Simulation summary

compound & symmetry & system & measured & functional & remark & result \\
\hline
c-Si & - & Tc at a substitutional site (TcSi), lowest-energy configuration for each charge state & Si (Fd-3m): defect level below the conduction band = 0.07 eV (for Tc, acceptor) & HSE06 hybrid DFT & - & trap level Et − Ev (1-/0) 0.46 eV; pressure derivative of the (0/-1) level position above the valence-band maximum -9 meV/GPa; rate of change with pressure of EC − ET for the (0/-1) level -8 meV/GPa \\
antipolar orthorhombic (Pbca) HfO2 with Mg on 3.12% of the cation sites and compensating vacancies on 1.56% of the O sites & - & clamped to the polar phase's (001) plane at +1% biaxial strain, in its own lowest orientation, one quasi-random Hf31MgO63 cell & - & HSE06 on r2SCAN+rVV10 geometries & not checked against measurements & computed Eg (counting any defect levels) 5.51 eV \\
reaction Ir(MeCp)(cod)(g) + 9/4 CH3OH(g) → Ir(s) + 7 C2H4(g) + 9/4 CO(g) & - & cod: 1,5-cyclooctadiene & - & r2SCAN+rVV10//rev-vdW-DF2 & this method missed its lab check, putting depositions too far uphill & ΔE_elec of reaction 5.75 eV; free energy of reaction, ΔGr, at 200 °C and a partial pressure of 1 bar for each gas 0.22 eV; free energy of reaction, ΔGr, at 300 °C and a partial pressure of 1 bar for each gas -0.81 eV; free energy of reaction, ΔGr, at 400 °C and a partial pressure of 1 bar for each gas -1.82 eV \\
Rh2YGe2 & No. 139 & r2SCAN-relaxed structure & - & r2SCAN meta-GGA & - & a-axis ρ₀λ figure of merit in the constant-mean-free-path approximation 20.5 ×10⁻¹⁶ Ω m²; resistivity–mean free path product for transport along c, constant-λ approximation 11.6 ×10⁻¹⁶ Ω m²; ρλ product (constant mean free path, from the direction-averaged conductivity) 16.3 ×10⁻¹⁶ Ω m² \\
wurtzite AlN & P63mc & vacancy of N next to interstitial H, in its lowest form at each charge & - & DD-r2SCAN & not checked against measurements & trap level Et − Ev (2-/1-) 5.86 eV; pressure derivative of the (-1/-2) level position above the valence-band maximum 12 meV/GPa; rate of change with pressure of EC − ET for the (-1/-2) level 32 meV/GPa \\
charge-compensated Y/Si co-doped polar orthorhombic HfO2 (Pca2_1) with Y on 6.25% and Si on 3.12% of cation sites and vacancies on 1.56% of O sites & - & zero external stress, single Hf29Y2SiO63 SQS cell, concerted ferroelectric switching via tetragonal geometry & - & DFT (PBEsol) & the same calculation in r2SCAN+rVV10 missed its lab check; real films switch at far lower fields & homogeneous-switching coercive field from the path's steepest slope, forward 11.1 MV/cm; Ec,int from the path's maximum slope, backward direction 8.2 MV/cm \\
Si4O5N2 with an amorphous structure & - & reaction Si-N + H2O → Si-OH + H-N of one molecule with one Si-N bond, at one 1.73 Å bond picked as typical, with the attacked Si bonded to 2 O and 2 N, and the leaving N to 3 Si at angles of 107° and 129° to the bond, with the molecule beside it, before it reacts & - & r2SCAN+rVV10 & a learned potential made the glass; other bonds change too & separation between the Si under attack and the departing N 1.73 angstrom; separation between the Si under attack and the incoming molecule's O 3.71 angstrom; separation of the migrating hydrogen from the molecule-derived oxygen 0.98 angstrom; distance between the leaving-group nitrogen and the transferring hydrogen 4.37 angstrom \\
clean Cu(111) surface & - & reaction Mo(cht)(CO)3 → Mo(cht)(CO)2* + CO* (Mo(cht)(CO)3 = tricarbonyl(cycloheptatriene)molybdenum), 0.88 nm² periodic slab model & - & rev-vdW-DF2//r2SCAN+rVV10 & r2SCAN+rVV10 missed its lab check on barriers; a higher saddle may lie on the way; the adsorbed molecule has a nearly broken bond & barrier height measured from the adsorbed state 0.38 eV \\
gaseous Cu(OH)2⁺ & - & triplet, cation of: dihydroxocopper & - & ωB97X-D3(BJ) & - & charge on the Cu atom from Hirshfeld population analysis (HPA) 0.75 e; Hirshfeld charge per hydroxo ligand 0.13 e; Hirshfeld ρs(Cu) 0.46; Hirshfeld spin per OH ligand 0.77 \\
amorphous InGaZnO4 of low density (5.24 g/cm³) & - & In atom (neighbours O at 2.05, 2.07, 2.11, 2.15 and 2.17 Å; nearest metal Zn at 3.05 Å; 3.72 Å from the defect) at interstitial H (charge 0; as H on metal; nearest metals Zn at 1.8 Å, In at 2.7 Å, In at 3.0 Å, Zn at 3.4 Å and Zn at 3.5 Å) & - & HSE06 on r2SCAN geometries & a learned potential made the glass; this method's Ga and In couplings were 30 to 70% too small in two measured radicals; the isotropic part lacks core polarization; this form is never the stable one in HSE06 & isotropic hyperfine constant A_iso of ¹¹⁵In -29.3 MHz; ¹¹⁵In A-tensor principal value (smallest by absolute value) -28.9 MHz; second-strongest principal hyperfine coupling to the indium-115 nucleus -29.1 MHz; A_max(¹¹⁵In) (hyperfine principal value of largest magnitude) -30.0 MHz \\
a-In-Zn-O (cation ratio In:Zn = 1:1) & - & O atom (neighbours Zn at 1.95 Å (which has 4 O), Zn at 2.04 Å (4 O), In at 2.21 Å (5 O), In at 2.23 Å (6 O)), quenched structure 3, no defects, broadening of 1 eV, energy axis shifted so the ZnO peak matches experiment & - & r2SCAN with a full core hole & not checked against measurements; a learned potential made the glass & O K-edge XAS peak cross-section (1st of 4 peaks) 1.08 Mb; O K-edge XAS intensity at the top of peak 2 of 4 (as a cross section) 0.84 Mb; O K-edge XANES peak cross-section (peak 3 of 4) 0.85 Mb; σ_peak (O K-edge, peak 4 of 4) 0.40 Mb \\
wz-Ga0.75Sc0.25N with a cation-site Y concentration of 8.33% & - & fully relaxed, single Ga32Sc12Y4N48 SQS & - & r2SCAN+rVV10 & - & mean qB(Ga) 1.64 e; mean qB(Y) 1.98 e; mean qB(Sc) 1.89 e; mean qB(N) -1.73 e \\
ScAl2 & No. 227 & randomly located scandium vacancy defects (V_Sc), 5.9 defects per 100 lattice sites, i.e. 18% of the Sc sublattice & - & DFT (PBEsol) & - & density ρ 2.84 g/cc; volume change relative to the perfect crystal with the same number of lattice sites (uncertainty at least 0.5 percentage points) -0.4 % \\
aluminum substituting for gallium together with added fluorine near the amorphous Al2O3/amorphous InGaZnO4 interface & - & a-InGaZnO4 side of interface 1, d = 0.4 Å & - & HSE06 hybrid DFT & one site in one model; shallow levels aren't counted; includes a wider rearrangement of the stack; a charge that is stable in HSE06 wasn't tried in r2SCAN & most stable defect charge state with the Fermi energy at the amorphous InGaZnO4 valence-band edge 2 e; defect charge state with the Fermi level at the conduction band edge of amorphous InGaZnO4 -1 e \\
gas-phase reaction Zn(N(CH3)2)(C2H5) → ZnH(C2H5) + CH3NCH2 & - & - & - & optB88-vdW//PBE0-D3(BJ) & the same calculation in ωB97M-V missed its lab check on main-group barriers & activation enthalpy of an individual reaction step at 298 K 158.7 kJ/mol \\
free-standing 1T-SnS2 monolayer with Ge at the Sn site & - & - & - & r2SCAN+rVV10 & depends on the cell's size; such values missed their lab check & trap level Et − Ev (1-/0) 2.16 eV; trap depth Ec − Et (1-/0) -0.20 eV; (0/-1) transition level referenced to vacuum -4.96 eV \\
Ni-doped polar orthorhombic Hf0.5Zr0.5O2 (Pca2₁) with Ni on 6.25% of cation sites and charge-compensating vacancies on 3.12% of O sites & - & zero external stress, one Hf15Zr15Ni2O62 SQS supercell, one domain, index 1 for the long axis and 3 for the polar axis, pointing along P relative to fluorite & - & DFT (PBEsol) & not checked against measurements & d33 piezoelectric coefficient -1.1 pm/V; d31 piezoelectric coefficient -1.0 pm/V; d32 piezoelectric coefficient -2.4 pm/V; d15 piezoelectric coefficient -0.8 pm/V; d24 piezoelectric coefficient 9.7 pm/V; substrate-clamped piezoelectric response d33,f along c -2.29 pm/V \\
wet-chemical oxidation of the silicon–germanium bond in Si(GeH3)(OH)2–GeH3 (SiGe cluster model) by aqueous peracetic acid & - & with 3 extra water molecules treated explicitly, 1 mol L⁻¹ etchant, oxidation via a multistep mechanism & - & r2SCAN-D4/SMD//B3LYP-D4 & this method missed its lab check & Gibbs free energy of association of the separated reactants into the reactant complex at 25 °C 11.3 kJ/mol; Gibbs energy change at 25 °C on going from the separated reactants to transition state 1 (Si-O formation accompanied by 2 H transfers) 55.9 kJ/mol; free energy of the adduct intermediate relative to the isolated reactants at 25 °C 51.0 kJ/mol; ΔG(TS2) vs. separated reactants (Ge–O forming, Si–Ge and O–O breaking, 25 °C) 36.1 kJ/mol; relative Gibbs energy of the post-reaction complex (25 °C, separated reactants as zero) -447.3 kJ/mol \\
trigonal Te & No. 152 & interstitial Ta (Ta_{i}) & - & DD-RSH-CAM & an unsure finite-size correction; a lower state may be missing; a charge may not be stable; this method missed its lab check on levels & ZPL energy for hole capture by the +1 charge state 0.29 eV; Franck–Condon relaxation energy on hole trapping by the +1 charge state 0.11 eV; mean phonon energy ħω for hole capture at q = +1 11 meV; lower bound on the Huang–Rhys factor S for hole capture in charge state +1 9.9; ΔEb (classical, nonradiative hole capture, q = +1) 0.07 eV \\
an isolated pair of neutral Ne and Pd atoms & - & lowest electronic state found, classical scattering by the repulsive part of the potential, by centre-of-mass energy & - & scalar-relativistic ωB97M-V & not checked against measurements & momentum-transfer cross section at 100 eV 3.20 Å²; momentum-transfer cross section at 300 eV 1.88 Å²; momentum-transfer cross section at 1000 eV 0.942 Å²; momentum-transfer cross section at 3000 eV 0.443 Å² \\
asymmetric 45.0° grain boundary (4 -4 1)/(-1 -14 10) (Σ99) in bcc Mo & - & - & - & r2SCAN meta-GGA & not checked against measurements & grain boundary formation energy 2.23 J m-2 \\
gas-phase ion-pair formation e⁻ + AlMeCl → AlCl⁺ + CH3⁻ + e⁻ & - & - & - & B2GP-PLYP-D3(BJ)//ωB97X-D3(BJ) & not checked against measurements & thermochemical reaction threshold ΔE(0 K) 10.62 eV \\
wurtzite ZnO & P63mc & interstitial Ru, with the pure elements as reservoirs & - & rev-vdW-DF2 with HSE06 band edges & a lower state may be missing; not checked against measurements & energy of defect formation with the Fermi level at the gap centre 4.20 eV; favoured charge state with the Fermi energy at the middle of the band gap 2 e \\
Al3Nb & No. 139 & hydrogen trapped by the niobium vacancy, Nb vacancy creation plus H insertion beside 4 Al, chemical potentials set by H2 gas and pure niobium & - & RPBE on rescaled r2SCAN geometries & not checked against measurements & dissolution energy neglecting zero-point vibrations 2.79 eV; solution energy with zero-point vibrational energy (ZPVE) evaluated at the r2SCAN level 2.78 eV \\
gas-phase dissociative electron attachment e⁻ + Ga(SiMe3)Cl2 → Ga(SiMe3)Cl⁻ + Cl & - & - & - & B2GP-PLYP-D3(BJ)//ωB97X-D3(BJ) & not checked against measurements & thermochemical reaction threshold ΔE(0 K) 2.63 eV \\
gaseous GeMe(vinyl) & - & name: methyl(vinyl)germanium & - & ωB97M-V//ωB97X-D3(BJ) & - & Ge 4p character of the orbital vacated on vertical ionization 47 %; Ge 4s character of the orbital vacated on vertical ionization 21 %; C 2p character of the orbital vacated on vertical ionization 20 %; H 1s character of the orbital vacated on vertical ionization 7 %; RMS radius of the orbital vacated by vertical ionization 1.8 angstrom \\
isolated system of one neutral beryllium atom and one neutral scandium atom & - & most stable electronic state found, E = 0 for the dissociated atoms & - & scalar-relativistic ωB97M-V & not checked against measurements & potential energy of interaction with the atoms 0.7 Å apart 96.09 eV; potential energy of interaction with the atoms 0.8 Å apart 60.22 eV; potential energy of interaction with the atoms 0.9 Å apart 37.52 eV; potential energy of interaction with the atoms 1 Å apart 23.69 eV; potential energy of interaction with the atoms 1.1 Å apart 15.43 eV; potential energy of interaction with the atoms 1.2 Å apart 10.53 eV \\
zinc-blende Si0.5Ge0.5 & - & vacancy–Ga defect pair (VSi–GaSi), ordered-alloy cell, N↑ − N↓ equivalent to 1 μB with defect charge 0 and 0 μB with defect charge -1 & - & r2SCAN meta-GGA & the same atoms are lower as another defect; the spin is unsure; may be a broken-symmetry spin state & total mass-weighted distortion ΔQ (0/-1) 1.60 amu^½ Å; largest shift in atomic position between the relaxed 0 and -1 charge states 0.07 angstrom \\
bare TiN(100) & - & reaction [C2H3O2]* + WCl5 → Cl* + [C2H3O2]WCl4* at a full inhibitor layer of acetic acid (bound by AcOH → C2H3O2* + ½ H2; 5.6 per nm²), 1.78 nm² cell & - & r2SCAN+rVV10 & an unconfirmed saddle & net Bader charge of the reacting Ti atom at the TS 1.98 e; net Bader charge of the reacting O atom at the TS -1.26 e; net Bader charge of the reacting W atom at the TS 2.13 e; net Bader charge of the reacting Cl atom at the TS -0.61 e \\
the aqueous cleavage of the Si-N bond of Si(NH2)2F-NHSiH3 (a cluster model of silicon nitride) by water (helped by acetic acid) & - & 3 further explicit waters, etchant at 1 mol/L, associative path & - & B3LYP-D4/C-PCM & this method missed its lab check; probably overstates the barrier, as another protonated group would leave first; ωB97M-V's Si-N barriers are far below those from measured etch rates & Gibbs free energy at 25 °C of the upper point relative to the lower point (points taken from the ωB97M-V barrier) 32.9 kJ/mol \\
reaction Ru(dmpd)2* → Ru(CH3C(CH)CHC(CH2)CH3)(dmpd)* + H* on Ru(0001) precovered with 10.1 H per nm² & - & 1.59 nm² cell, dmpd: 2,4-dimethylpentadienyl & - & RPBE//rev-vdW-DF2 & the barrier may be too high, as the path starts above the reactants' lowest state; the search may have missed a lower arrangement of the layer; only an estimate, as no saddle converged; the reactant is unbound in this method, so this means little & transition-state energy relative to the adsorbed reactant 1.17 eV \\
(0001) face of α-quartz (SiO2) carrying 9.7 geminal silanol groups per square nanometre & - & ordered monolayer of the aminosilane C14H16F17NSi (O-H* + R-SiMe2(NMe2) → O-SiMe2R* + HNMe2, R = 1H,1H,2H,2H-perfluorodecyl), areal density 2.44 nm⁻², 2-molecule supercell & - & optB88-vdW on rev-vdW-DF2 geometries & this kind of calculation missed its lab check; such changes were mostly too negative & surface-dipole contribution to the work function change on coating (vacuum-level step, no band bending) -0.15 eV \\